Simulation summary

Task: estimate the r2SCAN+D3(BJ) result for tetragonal Zr$_4$PdAg intermetallic (P4/mmm, no. 123).
Answer: theoretical band gap 0.00 eV

Q: What does HSE06 give for Ag5Pt (Pmmm)?
A: The volume is 17.1 Å³/atom.

Task: estimate the PBEsol result for WPt (Pmma).
Answer: Poisson's ratio (Hill average) 0.285, longitudinal speed of sound in a polycrystal 5.118 km/s, transverse speed of sound in a polycrystal 2.806 km/s and elastic Debye temperature 377.2 K

Q: What does r2SCAN+D3(BJ) give for tetragonal Na$_2$Li$_2$Cl$_3$Br (P4/mmm, no. 123)?
A: The mean electron effective mass is 0.41 m_e.

Task: estimate the r2SCAN result for orthorhombic Si$_7$C (Pmm2, no. 25) (uniaxial strain ∥ [010]: +2.4%) (remark: without LO-TO splitting).
Answer: highest zone-center phonon frequency 681 cm-1

Q: What does PBEsol give for tetragonal AcAgOSe (P4/nmm, no. 129) (under biaxial strain of +0.5% in the (110) plane) (remark: doubtful)?
A: The static dielectric constant is 20.2.

Task: estimate the LDA result for orthorhombic rubidium telluride RbTe (Pbam, no. 55).
Answer: formation energy -0.94 eV/atom

Task: estimate the r2SCAN result for CO2 (Pna21).
Answer: density 3.243 g/cm³, mean distance to the nearest neighbour 1.380 Å, lattice constant a 4.069 Å, lattice constant b 5.515 Å, lattice constant c 4.017 Å and mean distance from the C site to its 4 nearest neighbours 1.391 Å
When CO2 (solid, Pa-3) is measured, the density is 1.6 g/cm³ (solid CO2, low temperature).

Task: estimate the PET-OMat-S (machine-learned potential) result for tetragonal ordered Ti$_{1.5}$Hf$_{0.5}$Cu (P4/mmm, no. 123).
Answer: elastic constant C44 72.83 GPa, Poisson's ratio (Hill average) 0.330, longitudinal speed of sound in a polycrystal 4.730 km/s, transverse speed of sound in a polycrystal 2.382 km/s and elastic Debye temperature 313.8 K

Task: estimate the LDA result for tetragonal WPt$_3$In$_2$ intermetallic (P4/mmm, no. 123) (in the WNi$_3$In$_2$ lattice).
Answer: density of states within about 0.2 eV of the Fermi level 0.528 states/eV per atom

Q: What does r2SCAN+rVV10 give for monoclinic Fe$_2$Pt$_3$Ni intermetallic (C2/m, no. 12)?
A: The formation energy is -0.30 eV/atom.

Task: estimate the PBEsol result for NaK2Br3 (I4/mmm).
Answer: formation energy -1.77 eV/atom

Task: estimate the MACE-MPA-0 (machine-learned potential) result for LiLuTe2 (P-3m1).
Answer: volume 27.7 Å³/atom

Q: What does LDA give for Nb4ZnSiC2 (P-6m2) (on the lattice of Nb4ZnAlC2)?
A: The theoretical band gap is 0.00 eV.

Q: What does HISS give for tetragonal Ni$_2$B (dinickel boride) (I4/mcm, no. 140)?
A: The lowest optical phonon at the zone centre (negative if imaginary) is 145.5 cm⁻¹.

Q: What does r2SCAN give for orthorhombic zinc zirconium oxide Zn$_2$ZrO$_4$ (Imma, no. 74)?
A: The density is 5.731 g/cm³, the mean distance to the nearest neighbour is 2.028 Å, the lattice constant a is 5.995 Å, the lattice constant b is 6.328 Å, the lattice constant c is 8.737 Å and the mean distance from the Zr site to its 6 nearest neighbours is 2.101 Å.